compound; symmetry; case; functional; remark; result
InGa6N5As2; R3m; -; TASK; -; density of states N(E) averaged over approximately EF ± 0.4 eV 0.091 states/eV per atom
Al3 As1 Ga1 N2 P1; Cm; -; r2SCAN+SOC; -; "density of states N(E) averaged over approximately EF ± 0.4 eV 0.129 states/eV per atom; E_mix (ref. Ga₄N₂PAs and Al₄N₂PAs, both I-42m) -5.337 meV atom⁻¹"
C2 La1 Rh1; Amm2; -; rev-vdW-DF2; -; density of states N(E) averaged over approximately EF ± 0.4 eV 0.212 states/eV per atom
Gd1 Ir2 Si2; I4/mmm; ε_biax = -2% in the (001) plane; rev-vdW-DF2+U+SOC; -; "density of states N(E) averaged over approximately EF ± 0.4 eV 0.353 states/eV per atom; largest local magnetic moment (spin contribution) 6.885 μ_B; largest orbital moment magnitude on any atom 0.000 μ_B"
V2Cu5Pd; C222; -; r²SCAN; not the ground state; "density of states N(E) averaged over approximately EF ± 0.4 eV 0.658 states/eV per atom; DOS spin polarization near EF 38.40 %; max. Γ phonon freq. (computed cell) 271.0 cm⁻¹; largest local magnetic moment (spin contribution) 1.851 μ_B"
MoPd2Ir; Cmcm; -; HSEsol; -; "density of states N(E) averaged over approximately EF ± 0.4 eV 0.524 states/eV per atom; G_VRH 99.86 GPa; Young's modulus (Voigt–Reuss–Hill average) 268.7 GPa; max. Γ phonon freq. (computed cell) 245.7 cm⁻¹; Poisson's ratio from the Hill-averaged bulk and shear moduli 0.345; polycrystalline longitudinal elastic wave velocity vl 5.373 km s⁻¹"
As1 Pb1 Sb1 Zn1; Cc; -; r²SCAN; -; density of states N(E) averaged over approximately EF ± 0.4 eV 0.113 states/eV per atom
Ag1 Au1 Pd2; P2/m; -; r²SCAN; -; "density of states N(E) averaged over approximately EF ± 0.4 eV 0.585 states/eV per atom; max. Γ phonon freq. (computed cell) 197.9 cm⁻¹; E_mix (ref. PdAg and PdAu, both R-3m) -19.37 meV atom⁻¹"
As2 Cu1 Sn1; I-42d; -; HSE; -; "density of states N(E) averaged over approximately EF ± 0.4 eV 0.408 states/eV per atom; max. Γ phonon freq. (computed cell) 220.3 cm⁻¹"
Cr2 Mg1 O5; Cmcm; -; GGA-PBEsol; -; "density of states N(E) averaged over approximately EF ± 0.4 eV 0.338 states/eV per atom; DOS spin polarization near EF 90.93 %"
ordered SnS₀.₅Te₁.₅; P-3m1; -; rVV10; -; density of states N(E) averaged over approximately EF ± 0.4 eV 0.636 states/eV per atom
Pd5Ag4; I4/mmm; -; HISS; -; density of states N(E) averaged over approximately EF ± 0.4 eV 0.331 states/eV per atom
C6 Nb2 Si3 Ta1; P3m1; lattice parameters set to TaTi₂Si₃C₆ values; vdW-DF2; -; density of states N(E) averaged over approximately EF ± 0.4 eV 0.308 states/eV per atom
Ag2 As1 Ge4 Sb5; Cm; -; r2SCAN+SOC; -; density of states N(E) averaged over approximately EF ± 0.4 eV 0.178 states/eV per atom
C2 Sc2 Y1; P-3m1; -; r²SCAN; -; "density of states N(E) averaged over approximately EF ± 0.4 eV 0.408 states/eV per atom; max. Γ phonon freq. (computed cell) 595.4 cm⁻¹; E_mix (ref. Y₃C₂ and Sc₃C₂, both P-3m1) 37.65 meV atom⁻¹"
Ge4 Hf3 Sb4 Zr1; I4mm; at 1 GPa; GGA-PBEsol; -; density of states N(E) averaged over approximately EF ± 0.4 eV 0.336 states/eV per atom